First-principles data

Ca2 Rh1 Zn1 [P2_1/m, #11] was studied in r2SCAN meta-GGA, where its ⟨q_Bader⟩(Ca) equals 1.31 e, its ⟨q_Bader⟩(Rh) equals -1.88 e and its ⟨q_Bader⟩(Zn) equals -0.74 e.